Relaxed structures from a DFT study of P on Si's site next to vanadium (V, which isn't a vacancy) on Si's site in SiC (P63mc)

They can include metastable forms and reference structures, such as a clean host or a free molecule. Learned potentials proposed many of the starting structures, and made any amorphous part.

A periodic cell (C200PSi198V, charge +1, net moment 1 μB), relaxed in DD-r2SCAN (15.1% exact exchange):
400
Lattice="15.3472 0 0 -7.6736 13.291 0 0 0 20.0951" pbc="T T T"
Si 9.208 0 -0.001
Si 12.278 0 -0.001
Si 7.673 2.658 -0.001
Si 10.743 2.658 -0.001
Si -3.07 5.316 -0.001
Si 0 5.317 -0.001
Si 3.069 5.317 -0.001
Si 6.138 5.316 -0.001
Si 9.208 5.316 0
Si -4.605 7.975 -0.001
Si -1.535 7.975 -0.001
Si 1.534 7.975 0
Si 4.604 7.975 -0.001
Si 7.673 7.975 -0.001
Si -3.07 10.633 -0.002
Si 0 10.633 -0.001
Si 3.069 10.633 -0.001
Si 6.139 10.633 -0.001
C 0 0.001 1.883
C 3.069 0.001 1.883
C 6.139 0.001 1.883
C 9.208 0.001 1.884
C 12.278 0.001 1.883
C -1.535 2.659 1.882
C 1.534 2.659 1.881
C 4.604 2.659 1.882
C 7.673 2.659 1.884
C 10.743 2.659 1.884
C -3.07 5.317 1.884
C 0 5.317 1.884
C 3.069 5.317 1.884
C 6.138 5.317 1.884
C 9.208 5.317 1.884
C -4.605 7.976 1.885
C -1.535 7.976 1.884
C 1.534 7.975 1.884
C 4.603 7.975 1.883
C 7.673 7.976 1.885
C -6.139 10.633 1.884
C -3.07 10.633 1.884
C -0.001 10.634 1.884
C 3.069 10.634 1.884
C 6.139 10.633 1.885
Si 0 1.774 2.508
Si 3.069 1.775 2.506
Si 6.139 1.773 2.51
Si 9.208 1.773 2.511
Si 12.277 1.773 2.51
Si -1.535 4.431 2.51
Si 1.534 4.431 2.51
Si 4.604 4.431 2.51
Si 7.673 4.431 2.511
Si 10.743 4.431 2.511
Si -3.07 7.089 2.51
Si -0.001 7.089 2.511
Si 3.069 7.089 2.511
Si 6.138 7.089 2.51
Si 9.208 7.089 2.511
Si -4.605 9.748 2.511
Si -1.535 9.747 2.51
Si 1.534 9.748 2.511
Si 4.603 9.747 2.509
Si 7.674 9.748 2.512
Si -6.14 12.404 2.509
Si -3.069 12.406 2.508
Si 0 12.406 2.511
Si 3.069 12.406 2.511
Si 6.138 12.406 2.51
C 0 1.776 4.4
C 3.069 1.776 4.398
C 6.138 1.774 4.403
C 9.208 1.773 4.402
C 12.278 1.773 4.402
C -1.535 4.432 4.401
C 1.534 4.432 4.403
C 4.603 4.431 4.403
C 7.673 4.432 4.403
C 10.742 4.431 4.402
C -3.07 7.089 4.402
C -0.001 7.09 4.403
C 3.068 7.09 4.402
C 6.137 7.089 4.402
C 9.208 7.089 4.403
C -4.605 9.748 4.406
C -1.536 9.748 4.403
C 1.533 9.748 4.402
C 4.602 9.747 4.4
C 7.675 9.749 4.408
C -6.139 12.405 4.404
C -3.069 12.407 4.401
C -0.002 12.407 4.405
C 3.069 12.406 4.403
C 6.139 12.407 4.403
Si 0 0.006 5.015
Si 3.07 0.005 5.004
Si 6.138 0.003 5.02
Si 9.208 0.002 5.022
Si 12.277 0.002 5.021
Si -1.536 2.661 5.019
Si 1.534 2.661 5.018
Si 4.604 2.661 5.018
Si 7.674 2.66 5.021
Si 10.743 2.66 5.021
Si -3.07 5.317 5.021
Si -0.002 5.318 5.021
Si 3.068 5.319 5.021
Si 6.138 5.317 5.021
Si 9.208 5.317 5.022
Si -4.604 7.973 5.019
Si -1.536 7.975 5.022
Si 1.533 7.976 5.021
Si 4.602 7.975 5.021
Si 7.672 7.973 5.02
Si -6.137 10.633 5.027
Si -3.069 10.634 5.018
Si 0 10.634 5.021
Si 3.068 10.634 5.02
Si 6.135 10.633 5.016
C 0.004 0.01 6.904
C 3.072 0.011 6.891
C 6.135 0.004 6.915
C 9.207 0.002 6.908
C 12.279 0.002 6.909
C -1.535 2.661 6.905
C 1.536 2.659 6.912
C 4.603 2.66 6.911
C 7.673 2.66 6.907
C 10.743 2.659 6.907
C -3.069 5.317 6.906
C -0.001 5.318 6.908
C 3.068 5.319 6.907
C 6.136 5.316 6.907
C 9.207 5.317 6.909
C -4.603 7.973 6.906
C -1.537 7.977 6.909
C 1.533 7.976 6.907
C 4.602 7.975 6.907
C 7.67 7.973 6.907
C -6.135 10.638 6.938
C -3.069 10.637 6.909
C -0.001 10.635 6.907
C 3.067 10.634 6.906
C 6.132 10.631 6.898
Si 1.543 0.887 7.516
Si 4.599 0.891 7.519
Si 7.674 0.89 7.533
Si 10.743 0.888 7.534
Si 13.812 0.893 7.532
Si -0.002 3.547 7.532
Si 6.14 3.546 7.533
Si 9.209 3.545 7.535
Si 12.277 3.546 7.534
Si 3.069 3.552 7.534
Si -1.537 6.203 7.535
Si 1.533 6.205 7.535
Si 4.603 6.204 7.535
Si 7.671 6.199 7.536
Si 10.744 6.199 7.536
Si 9.208 8.842 7.532
Si -3.072 8.862 7.532
Si -0.001 8.862 7.535
Si 3.067 8.862 7.535
Si 6.135 8.86 7.533
Si -4.588 11.545 7.515
Si -1.53 11.52 7.534
Si 1.535 11.52 7.534
Si 4.6 11.519 7.533
Si 7.651 11.53 7.517
C 1.594 0.864 9.445
C 4.562 0.884 9.448
C 7.663 0.889 9.425
C 10.744 0.887 9.425
C 13.823 0.899 9.424
C 0.006 3.536 9.425
C 6.134 3.534 9.425
C 9.208 3.541 9.426
C 12.28 3.542 9.425
C 3.07 3.552 9.427
C -1.536 6.204 9.426
C 1.532 6.204 9.426
C 4.602 6.202 9.426
C 7.663 6.183 9.427
C 10.75 6.188 9.427
C 9.202 8.764 9.415
C -3.082 8.876 9.425
C -0.003 8.863 9.426
C 3.065 8.861 9.426
C 6.133 8.859 9.425
C -1.525 11.522 9.427
C 1.533 11.521 9.425
C 4.593 11.519 9.425
C 7.6 11.563 9.385
C -4.531 11.652 9.417
P 3.088 0.027 10.048
Si 9.208 0 10.047
Si 12.279 0 10.047
Si 7.675 2.659 10.05
Si 10.744 2.658 10.048
Si 0.001 5.319 10.048
Si 3.067 5.327 10.05
Si 9.207 5.311 10.049
Si -1.536 7.978 10.048
Si 1.532 7.976 10.048
Si 4.597 7.974 10.048
Si 3.063 10.632 10.049
V 9.198 10.625 9.984
Si 15.339 0.003 10.059
Si -1.535 2.664 10.05
Si 1.545 2.678 10.056
Si 4.599 2.683 10.059
Si -3.065 5.31 10.051
Si 6.13 5.31 10.05
Si 7.651 7.949 10.056
Si 10.752 7.953 10.056
Si -3.048 10.64 10.058
Si 0.008 10.631 10.05
Si 6.118 10.627 10.051
Si -1.526 13.283 10.056
C 0 0 11.93
C 3.073 0.005 11.864
C 6.141 0.002 11.93
C 9.208 0.001 11.93
C 12.28 0 11.929
C -1.533 2.658 11.932
C 1.534 2.66 11.931
C 4.605 2.662 11.933
C 7.674 2.658 11.931
C 10.744 2.657 11.931
C -3.067 5.313 11.933
C -0.001 5.316 11.931
C 3.068 5.318 11.932
C 6.136 5.313 11.933
C 9.208 5.314 11.932
C -4.6 7.966 11.936
C -1.536 7.975 11.931
C 1.533 7.975 11.932
C 4.602 7.974 11.932
C 7.667 7.966 11.936
C -3.066 10.632 11.932
C 0.002 10.633 11.932
C 3.068 10.633 11.932
C 6.136 10.631 11.931
C 9.213 10.611 11.965
Si -6.151 12.392 12.543
Si -0.003 1.775 12.564
Si 3.07 1.792 12.556
Si 6.143 1.776 12.564
Si 9.21 1.773 12.562
Si 12.277 1.772 12.562
Si -1.535 4.43 12.564
Si 1.533 4.437 12.564
Si 4.603 4.437 12.567
Si 7.673 4.43 12.563
Si 10.744 4.429 12.563
Si -3.067 7.082 12.566
Si 0 7.089 12.562
Si 3.067 7.091 12.563
Si 6.134 7.084 12.566
Si 9.207 7.084 12.564
Si -4.596 9.734 12.568
Si -1.528 9.743 12.564
Si 1.536 9.746 12.563
Si 4.6 9.745 12.563
Si 7.664 9.737 12.564
Si -3.053 12.397 12.554
Si 0.006 12.403 12.563
Si 3.07 12.404 12.56
Si 6.134 12.401 12.562
C 0 1.772 14.448
C 3.069 1.765 14.438
C 6.139 1.772 14.448
C 9.208 1.772 14.45
C 12.278 1.771 14.45
C -6.131 12.407 14.433
C -3.075 12.407 14.437
C -0.001 12.405 14.449
C 3.07 12.405 14.449
C 6.14 12.403 14.448
C -1.534 4.429 14.451
C 1.535 4.429 14.45
C 4.602 4.429 14.452
C 7.673 4.43 14.451
C 10.743 4.429 14.451
C -3.068 7.085 14.453
C 0 7.088 14.45
C 3.068 7.088 14.451
C 6.136 7.086 14.453
C 9.208 7.087 14.452
C -4.598 9.74 14.454
C -1.534 9.747 14.45
C 1.535 9.747 14.451
C 4.603 9.746 14.451
C 7.67 9.742 14.453
Si 0.001 0 15.067
Si 3.07 -0.001 15.07
Si 6.14 0.001 15.069
Si 9.209 0 15.073
Si 12.278 0 15.072
Si -1.536 2.658 15.073
Si 1.533 2.658 15.07
Si 4.605 2.658 15.071
Si 7.675 2.659 15.073
Si 10.743 2.658 15.073
Si -3.069 5.314 15.074
Si -0.001 5.316 15.074
Si 3.069 5.317 15.075
Si 6.139 5.315 15.075
Si 9.209 5.315 15.074
Si -4.602 7.969 15.076
Si -1.534 7.973 15.074
Si 1.534 7.974 15.074
Si 4.603 7.974 15.075
Si 7.672 7.971 15.075
Si -6.137 10.628 15.064
Si -3.068 10.63 15.072
Si 0.001 10.632 15.074
Si 3.069 10.633 15.073
Si 6.137 10.631 15.074
C -6.139 10.633 16.949
C -7.671 13.289 16.95
C 3.069 -0.001 16.95
C 6.137 -0.001 16.951
C 9.208 0 16.955
C 12.278 -0.001 16.954
C -1.534 2.657 16.955
C 1.536 2.657 16.952
C 4.603 2.657 16.952
C 7.673 2.657 16.955
C 10.743 2.657 16.955
C -3.069 5.315 16.956
C 0 5.316 16.955
C 3.069 5.316 16.956
C 6.138 5.316 16.956
C 9.208 5.316 16.956
C -4.604 7.973 16.957
C -1.535 7.975 16.956
C 1.534 7.975 16.956
C 4.604 7.974 16.957
C 7.673 7.973 16.957
C -3.069 10.634 16.953
C 0 10.633 16.955
C 3.069 10.633 16.956
C 6.138 10.632 16.956
Si 1.535 0.885 17.582
Si 4.604 0.886 17.582
Si 7.674 0.886 17.583
Si 10.743 0.886 17.584
Si 13.813 0.885 17.582
Si 0 3.544 17.583
Si 3.069 3.545 17.583
Si 6.139 3.544 17.583
Si 9.208 3.544 17.585
Si 12.278 3.543 17.585
Si -1.535 6.202 17.585
Si 1.534 6.203 17.585
Si 4.604 6.202 17.585
Si 7.674 6.202 17.586
Si 10.743 6.201 17.586
Si -3.069 8.86 17.584
Si 0 8.861 17.585
Si 3.069 8.861 17.585
Si 6.138 8.86 17.585
Si 9.208 8.86 17.583
Si -4.605 11.518 17.582
Si -1.534 11.519 17.584
Si 1.535 11.519 17.585
Si 4.604 11.518 17.585
Si 7.674 11.518 17.582
C 1.535 0.886 19.471
C 4.604 0.886 19.472
C 7.673 0.886 19.472
C 10.743 0.886 19.474
C 13.813 0.885 19.472
C 0 3.544 19.472
C 3.069 3.544 19.472
C 6.138 3.544 19.473
C 9.208 3.544 19.474
C 12.278 3.544 19.474
C -1.535 6.203 19.474
C 1.534 6.203 19.474
C 4.604 6.203 19.474
C 7.673 6.203 19.475
C 10.743 6.202 19.475
C -3.07 8.861 19.473
C 0 8.861 19.474
C 3.069 8.861 19.474
C 6.139 8.861 19.475
C 9.208 8.861 19.473
C -4.605 11.519 19.472
C -1.535 11.519 19.473
C 1.534 11.519 19.474
C 4.604 11.519 19.474
C 7.674 11.519 19.472
Si 0 0 20.093
Si 3.069 0 20.092
Si 6.139 0 20.093
Si -1.535 2.658 20.093
Si 1.534 2.659 20.092
Si 4.604 2.659 20.093
Si -6.139 10.633 20.093

A periodic cell (C200PSi198V, net moment 2 μB), relaxed in DD-r2SCAN (15.1% exact exchange):
400
Lattice="15.3472 0 0 -7.6736 13.291 0 0 0 20.0951" pbc="T T T"
Si 0 0 -0.001
Si 3.069 0 -0.001
Si 6.139 0 -0.001
Si 9.208 0 -0.001
Si 12.277 0 0
Si -1.535 2.658 -0.002
Si 7.673 2.658 -0.001
Si 10.743 2.658 -0.001
Si -3.07 5.316 -0.001
Si 0 5.317 -0.002
Si 3.069 5.317 -0.001
Si 6.139 5.316 -0.001
Si 9.208 5.316 0
Si -4.605 7.976 -0.001
Si -1.535 7.975 -0.001
Si 1.534 7.975 -0.001
Si 4.604 7.975 -0.001
Si 7.673 7.975 0
Si -6.139 10.633 -0.001
Si -3.07 10.633 -0.001
Si 0 10.634 0
Si 3.069 10.633 0
Si 6.139 10.633 0
C 0 0 1.884
C 3.069 0 1.884
C 6.139 0.001 1.883
C 9.208 0 1.884
C 12.278 0 1.884
C -1.535 2.659 1.882
C 1.534 2.659 1.881
C 4.604 2.659 1.882
C 7.673 2.658 1.883
C 10.743 2.658 1.884
C -3.07 5.316 1.882
C 0 5.317 1.883
C 3.069 5.316 1.883
C 6.138 5.316 1.883
C 9.208 5.316 1.883
C -4.604 7.976 1.884
C -1.535 7.975 1.882
C 1.534 7.975 1.883
C 4.603 7.975 1.882
C 7.673 7.976 1.885
C -6.139 10.633 1.884
C -3.07 10.633 1.884
C -0.001 10.634 1.884
C 3.069 10.633 1.883
C 6.139 10.633 1.885
Si 0 1.773 2.509
Si 3.069 1.774 2.507
Si 6.139 1.773 2.511
Si 9.208 1.773 2.512
Si 12.278 1.772 2.512
Si -1.535 4.431 2.511
Si 1.534 4.431 2.511
Si 4.604 4.431 2.511
Si 7.673 4.431 2.512
Si 10.743 4.431 2.512
Si -3.069 7.088 2.51
Si -0.001 7.089 2.511
Si 3.069 7.089 2.511
Si 6.137 7.089 2.51
Si 9.208 7.088 2.512
Si -4.606 9.748 2.515
Si -1.535 9.747 2.511
Si 1.534 9.747 2.512
Si 4.603 9.746 2.51
Si 7.675 9.748 2.516
Si -6.14 12.403 2.513
Si -3.069 12.405 2.51
Si 0 12.406 2.513
Si 3.069 12.405 2.513
Si 6.139 12.406 2.513
C 0.001 1.775 4.398
C 3.069 1.776 4.397
C 6.138 1.773 4.403
C 9.208 1.773 4.403
C 12.278 1.773 4.402
C -1.534 4.431 4.4
C 1.534 4.431 4.403
C 4.603 4.43 4.402
C 7.673 4.431 4.402
C 10.743 4.431 4.402
C -3.067 7.087 4.397
C -0.001 7.089 4.402
C 3.068 7.088 4.401
C 6.136 7.088 4.398
C 9.208 7.088 4.4
C -4.605 9.748 4.407
C -1.535 9.747 4.401
C 1.534 9.747 4.401
C 4.602 9.746 4.398
C 7.676 9.749 4.408
C -6.139 12.403 4.405
C -3.068 12.406 4.4
C -0.001 12.406 4.405
C 3.069 12.406 4.403
C 6.14 12.406 4.403
Si 0.001 0.004 5.02
Si 3.07 0.004 5.008
Si 6.138 0.001 5.023
Si 9.209 0.001 5.024
Si 12.279 0 5.025
Si -1.535 2.66 5.021
Si 1.534 2.659 5.02
Si 4.604 2.66 5.02
Si 7.674 2.66 5.022
Si 10.744 2.659 5.023
Si -3.069 5.317 5.021
Si -0.001 5.317 5.022
Si 3.069 5.318 5.022
Si 6.138 5.317 5.022
Si 9.208 5.318 5.024
Si -4.602 7.972 5.02
Si -1.536 7.974 5.023
Si 1.534 7.975 5.022
Si 4.603 7.975 5.022
Si 7.67 7.972 5.02
Si -6.137 10.633 5.043
Si -3.069 10.633 5.022
Si 0 10.632 5.022
Si 3.069 10.632 5.022
Si 6.135 10.631 5.021
C 0.004 0.011 6.901
C 3.072 0.012 6.886
C 6.135 0.003 6.915
C 9.208 0.001 6.909
C 12.28 0.001 6.91
C -1.534 2.661 6.904
C 1.536 2.657 6.912
C 4.603 2.659 6.91
C 7.673 2.659 6.907
C 10.744 2.659 6.907
C -3.067 5.315 6.904
C 0 5.316 6.908
C 3.068 5.317 6.907
C 6.136 5.314 6.905
C 9.208 5.317 6.908
C -4.597 7.968 6.894
C -1.536 7.976 6.908
C 1.533 7.975 6.907
C 4.601 7.974 6.906
C 7.665 7.968 6.895
C -6.135 10.636 6.949
C -3.066 10.635 6.905
C 0.001 10.633 6.906
C 3.066 10.632 6.905
C 6.13 10.629 6.895
Si 1.544 0.881 7.518
Si 4.597 0.889 7.523
Si 7.674 0.889 7.535
Si 10.744 0.887 7.536
Si 13.815 0.891 7.536
Si -0.001 3.544 7.534
Si 3.069 3.549 7.535
Si 6.14 3.546 7.534
Si 9.21 3.546 7.536
Si 12.279 3.545 7.535
Si -1.536 6.203 7.535
Si 1.533 6.204 7.535
Si 4.603 6.204 7.535
Si 7.67 6.201 7.537
Si 10.747 6.2 7.537
Si 9.208 8.827 7.54
Si -3.075 8.862 7.533
Si -0.001 8.861 7.536
Si 3.068 8.861 7.536
Si 6.139 8.86 7.534
Si -4.583 11.546 7.531
Si -1.53 11.517 7.538
Si 1.535 11.518 7.536
Si 4.601 11.516 7.538
Si 7.646 11.531 7.54
C 1.596 0.857 9.443
C 4.568 0.892 9.449
C 7.665 0.889 9.425
C 10.743 0.888 9.426
C 13.817 0.909 9.426
C 0.007 3.535 9.425
C 6.134 3.533 9.425
C 9.208 3.54 9.426
C 12.281 3.542 9.425
C 3.07 3.551 9.427
C -1.534 6.203 9.426
C 1.533 6.203 9.426
C 4.601 6.201 9.426
C 7.657 6.174 9.426
C 10.759 6.178 9.427
C 9.207 8.71 9.376
C -3.081 8.876 9.424
C -0.001 8.861 9.426
C 3.065 8.859 9.426
C 6.135 8.858 9.424
C -1.508 11.519 9.428
C 1.533 11.52 9.426
C 4.576 11.517 9.427
C 7.545 11.585 9.378
C -4.473 11.667 9.399
P 3.098 0.009 10.037
Si 9.208 -0.001 10.046
Si 7.675 2.66 10.048
Si 10.745 2.658 10.047
Si -3.065 5.308 10.049
Si 0.002 5.317 10.047
Si 3.068 5.325 10.048
Si 6.132 5.308 10.049
Si 9.208 5.314 10.045
Si -1.541 7.98 10.046
Si 1.533 7.975 10.047
Si 4.604 7.976 10.046
Si 7.671 7.953 10.043
Si 10.737 7.953 10.044
Si 0.012 10.631 10.05
Si 3.06 10.632 10.048
Si 6.118 10.638 10.044
V 9.202 10.627 9.981
Si 4.606 13.289 10.045
Si -1.537 2.664 10.05
Si 1.546 2.667 10.054
Si 4.601 2.682 10.057
Si -3.046 10.652 10.052
Si -1.525 13.282 10.054
Si 7.657 13.28 10.051
C 0 0.002 11.932
C 3.075 0.004 11.863
C 6.141 0.002 11.931
C 9.209 0.001 11.93
C 12.279 0 11.93
C -1.534 2.66 11.933
C 1.534 2.659 11.931
C 4.605 2.663 11.934
C 7.674 2.659 11.931
C 10.744 2.658 11.931
C -3.067 5.314 11.933
C 0 5.316 11.931
C 3.068 5.318 11.932
C 6.136 5.314 11.933
C 9.208 5.316 11.931
C -4.603 7.971 11.933
C -1.537 7.975 11.931
C 1.533 7.974 11.932
C 4.602 7.974 11.932
C 7.67 7.97 11.933
C -3.067 10.632 11.933
C 0.002 10.632 11.933
C 3.066 10.631 11.933
C 6.135 10.631 11.933
C 9.207 10.627 12.023
Si -0.004 1.771 12.561
Si 3.071 1.786 12.551
Si 6.143 1.775 12.561
Si 9.21 1.773 12.56
Si 12.278 1.772 12.56
Si -1.536 4.431 12.563
Si 1.534 4.435 12.562
Si 4.604 4.437 12.565
Si 7.674 4.433 12.56
Si 10.743 4.431 12.56
Si -3.073 7.088 12.561
Si -0.002 7.09 12.559
Si 3.069 7.091 12.561
Si 6.14 7.09 12.56
Si 9.207 7.091 12.559
Si -4.613 9.746 12.567
Si -1.533 9.745 12.562
Si 1.535 9.746 12.563
Si 4.604 9.747 12.561
Si 7.677 9.746 12.567
Si -6.151 12.384 12.554
Si -3.058 12.395 12.551
Si 0.005 12.402 12.561
Si 3.071 12.404 12.558
Si 6.138 12.399 12.559
C -0.001 1.774 14.449
C 3.07 1.767 14.438
C 6.139 1.773 14.448
C 9.208 1.772 14.449
C 12.278 1.772 14.45
C 1.535 4.43 14.45
C 0 7.088 14.45
C -6.132 12.42 14.449
C -3.076 12.408 14.439
C -0.001 12.405 14.45
C 3.07 12.405 14.449
C -1.534 4.43 14.452
C 4.603 4.43 14.452
C 7.673 4.431 14.45
C 10.743 4.43 14.45
C -3.068 7.087 14.452
C 3.068 7.088 14.451
C 6.136 7.087 14.452
C 9.208 7.089 14.452
C -4.594 9.74 14.462
C -1.533 9.747 14.451
C 1.534 9.746 14.452
C 4.601 9.746 14.452
C 7.663 9.741 14.464
C 6.141 12.404 14.451
Si 0.001 0.002 15.07
Si 3.068 0.001 15.073
Si 6.138 0.001 15.068
Si 9.209 0 15.071
Si 12.279 -0.001 15.071
Si -1.536 2.659 15.071
Si 1.533 2.657 15.067
Si 4.605 2.658 15.068
Si 7.675 2.66 15.071
Si 10.743 2.659 15.071
Si -3.07 5.316 15.072
Si -0.001 5.317 15.071
Si 3.069 5.318 15.072
Si 6.139 5.317 15.072
Si 9.208 5.318 15.071
Si -4.603 7.973 15.075
Si -1.536 7.974 15.071
Si 1.534 7.974 15.072
Si 4.604 7.975 15.072
Si 7.671 7.974 15.075
Si -6.138 10.631 15.06
Si -3.07 10.63 15.071
Si 0 10.632 15.072
Si 3.069 10.632 15.072
Si 6.137 10.63 15.075
C 0 0 16.955
C 3.071 0.001 16.955
C 6.138 0 16.952
C 9.208 0 16.955
C 12.277 0 16.955
C -1.535 2.658 16.955
C 1.536 2.657 16.951
C 4.603 2.657 16.952
C 7.673 2.658 16.954
C 10.743 2.658 16.955
C -3.07 5.316 16.956
C 0 5.317 16.955
C 3.069 5.317 16.955
C 6.139 5.316 16.956
C 9.208 5.316 16.956
C -4.604 7.973 16.959
C -1.535 7.975 16.955
C 1.534 7.975 16.956
C 4.604 7.975 16.956
C 7.673 7.973 16.959
C -6.139 10.635 16.951
C -3.068 10.636 16.955
C 0 10.633 16.956
C 3.069 10.633 16.956
C 6.137 10.634 16.959
Si 1.534 0.885 17.583
Si 4.604 0.886 17.583
Si 7.673 0.886 17.582
Si 10.743 0.886 17.583
Si 13.812 0.885 17.583
Si 0 3.544 17.582
Si 3.069 3.545 17.582
Si 6.139 3.544 17.582
Si 9.208 3.544 17.583
Si 12.277 3.544 17.583
Si -1.535 6.203 17.583
Si 1.534 6.203 17.584
Si 4.604 6.203 17.584
Si 7.674 6.202 17.586
Si 10.742 6.202 17.585
Si -3.07 8.861 17.583
Si 0 8.861 17.584
Si 3.069 8.861 17.584
Si 6.139 8.861 17.585
Si 9.208 8.862 17.582
Si -4.605 11.518 17.582
Si -1.535 11.519 17.584
Si 1.535 11.519 17.584
Si 4.604 11.519 17.586
Si 7.674 11.518 17.582
C 1.535 0.886 19.473
C 4.604 0.886 19.473
C 7.673 0.886 19.472
C 10.743 0.886 19.474
C 13.812 0.886 19.474
C 0 3.544 19.472
C 3.069 3.544 19.472
C 6.139 3.544 19.472
C 9.208 3.544 19.474
C 12.277 3.544 19.473
C -1.535 6.203 19.473
C 1.534 6.203 19.473
C 4.604 6.202 19.473
C 7.673 6.202 19.475
C 10.743 6.202 19.475
C -3.07 8.862 19.473
C 0 8.861 19.474
C 3.069 8.861 19.474
C 6.138 8.861 19.475
C 9.208 8.862 19.474
C -4.605 11.519 19.473
C -1.535 11.52 19.474
C 1.534 11.519 19.474
C 4.604 11.519 19.475
C 7.674 11.519 19.474
Si 1.535 2.659 20.092
Si 4.604 2.659 20.093
